Computed values

1. an O vacancy near the interface of amorphous Y2O3 on amorphous SiO2, 3.7 Å into the amorphous Y2O3 from interface 1, at a site bonded to 3 Y, Fermi level at the VBM of amorphous Y2O3, against O2 molecules: HISS (remark: one site in one model; a lower structure may be missing; not checked against measurements) E^f (q = +2) -2.32 eV
2. interstitial O near the interface of Al2O3 on cation-terminated In0.5Ga0.5As(001), 0.7 Å into the In0.5Ga0.5As from interface 2, the lower cation-terminated (001) face of In0.5Ga0.5As against Al2O3, bonded to 1 Al + 1 Ga + 1 In at charge 0, bonded to 1 Al + 1 Ga at charge -2, Fermi level at the VBM of In0.5Ga0.5As, against O2 molecules: HSE06 (remark: one site in one model; the defect moves or rebonds away from this site; not converged with the cell's size; not checked against measurements) E^f (q = -2) 0.25 eV
3. Ir(100) with adsorbed CC(O)CO: r2SCAN+rVV10//rev-vdW-DF2 (remark: the same calculation in rev-vdW-DF2 missed its lab check) formation energy w.r.t. CH₄(g) + H₂O(g) + H₂(g) 4.97 eV
4. BH₂ adsorbed on Mo(321) already carrying 3.0 (CH₃)₃CN adsorbates per square nanometre, slab cell with a surface area of 1.67 nm²: r2SCAN+rVV10//rev-vdW-DF2 (remark: the same calculation in rev-vdW-DF2 missed its lab check on clean surfaces; the layer rearranges into a lower form than its reference; the search may have missed a lower arrangement of the layer) energy of formation from BH₃(g) and H₂(g) -3.16 eV
5. H at an O vacancy site in amorphous Sn Zn oxide with Sn and Zn in the atomic ratio 1:1, mean over sites, Fermi level at the conduction band minimum, against ½O₂ and ½H₂: r²SCAN (remark: a learned potential made the glass; not checked against measurements) defect formation energy E^f[X^q] for q = +1 2.96 eV
6. interstitial O in a non-crystalline In-Ga-Zn mixed oxide (In:Ga:Zn = 1:1:2 by moles of metal), at a site where it rests at charge 0 as a peroxide ion, with O bonded to Ga at 1.89 Å, Ga at 1.97 Å, and O bonded to Zn at 2.10 Å, In at 2.14 Å, Fermi level at the conduction band minimum, against ½O2: HSE06 (relaxed in HSE06) (remark: a learned potential made the glass; not checked against measurements, and a related check on crystals missed; one site in one model; a lower form of another sort isn't counted) defect formation energy E^f[X^q] for q = -1 0.28 eV
7. CH3C(CH)CH2 adsorbed on Al/Cu-terminated θ-CuAl2(101): rev-vdW-DF2 (remark: this method missed its lab check) energy of formation from CH₄(g) and H₂(g) 3.51 eV
8. SiH3SiH2 adsorbed on Si-terminated CoSi2(111) precovered with 2.7 Me-amd per nm², 1.49 nm² cell, Me-amd: N,N'-dimethylacetamidinate: optB88-vdW//rev-vdW-DF2 (remark: the same calculation in rev-vdW-DF2 missed its lab check on clean surfaces; the layer rearranges into a higher form than its reference, and a lower one may exist; the layer has a lower arrangement that the search missed) energy of formation from SiH₄(g) and H₂(g) -0.70 eV
9. O_i in a-Ga-Zn-O (Ga:Zn = 1:2), at a site where it rests at charge 0 as a peroxide ion, with O bonded to Ga at 1.97 Å, Zn at 2.29 Å, and O bonded to Zn at 2.05 Å, Ga at 2.11 Å, Zn at 2.21 Å, Fermi level at the conduction band minimum, against ½O2: HSE06 (remark: a learned potential made the glass; not checked against measurements, and a related check on crystals missed; one site in one model) defect formation energy E^f[X^q] for q = 0 0.52 eV, defect formation energy E^f[X^q] for q = -2 -1.69 eV
10. CHCHCHC adsorbate on the Al/Ru-terminated RuAl(110) facet: RPBE//rev-vdW-DF2 (remark: the same calculation in rev-vdW-DF2 missed its lab check) energy of formation from CH₄(g) and H₂(g) 5.27 eV
11. Ti-for-Si substitution in the near-interface region of SiO₂ on polar-oriented 4H-SiC, 1.3 Å into the 4H-SiC from interface 2, the C face, (000-1), of 4H-SiC against SiO2, at a site bonded to 4 C, Fermi level at the VBM of 4H-SiC, against hcp Ti and Si: HISS (remark: one site in one model; includes a wider rearrangement of the stack; not converged with the cell's size; its depth differs with its charge; a hybrid's energy for a metal is a doubtful reference; not checked against measurements) E^f (q = -3) 11.70 eV
12. atomic H adsorbed on Si-terminated NiSi2(111) precovered with 7.8 H per nm², 1.15 nm² cell: RPBE//rev-vdW-DF2 (remark: the same calculation in rev-vdW-DF2 missed its lab check on clean surfaces) formation energy relative to H₂(g) 0.20 eV, change in adsorbate binding energy from the clean surface (positive = weakened, negative = strengthened) 0.42 eV
13. surface-bound Co(CH₃N(CH₃)CH₂CHN(CH₃)CH₃)Cl₂ on cobalt (0001): rev-vdW-DF2 (remark: this method missed its lab check; some starts fell apart, so it may be short-lived) formation energy E_f with respect to solid cobalt and gaseous CH₄, NH₃, HCl and H₂ 3.44 eV
14. CH3C(CH2)NCHCHN adsorbed on Al-terminated NiAl(100): optB88-vdW//rev-vdW-DF2 (remark: the same calculation in rev-vdW-DF2 missed its lab check) formation energy w.r.t. CH₄(g) + NH₃(g) + H₂(g) 2.83 eV
15. atomic H adsorbed on Rh(211) precovered with 10.1 H per nm², 1.78 nm² cell: RPBE//rev-vdW-DF2 (remark: the same calculation in rev-vdW-DF2 missed its lab check on clean surfaces) formation energy relative to H₂(g) -0.25 eV
16. SiH₂CH₃ on Ru/Si-terminated CsCl-type RuSi(110) precovered with 14.4 Si atoms per square nanometre, slab cell with a surface area of 0.97 nm²: rev-vdW-DF2 (remark: this method missed its lab check on clean surfaces; the surface itself rearranges) formation energy w.r.t. CH₄(g) + SiH₄(g) + H₂(g) -0.19 eV, change in adsorbate binding energy from the clean surface (positive = weakened, negative = strengthened) 0.97 eV